Computed values

crystal	case	functional	remark	result
pre-reaction complex of the gas-phase ligand exchange YCl3 + SiH2I2 → YCl2I + SiH2ClI	spin multiplicity 1	ωB97X-D3(BJ)	-	entropy with respect to the infinitely separated reactants (298 K, 1 bar) -168.0 J/(mol K); r_Y–I (extra reactant–reactant bond) 3.14 Å; Y-I Mayer bond order (extra bond between the reactants) 0.30; Hirshfeld group charge Q of the atoms originating from the first reactant -0.45 e
a free-standing (011) film of 8 cation layers cut from polar orthorhombic (Pca21) HfO2	polar axis c, with 3 H2O taken up on each face per 37 Å² cell	PBEsol on r2SCAN+rVV10 geometries	the same calculation in r2SCAN+rVV10 missed its lab check; includes the effect of the field from its faces' net charge; the bare film is only metastable	binding energy per adsorbed H2O relative to the pristine film (negative for favorable binding) -1.400 eV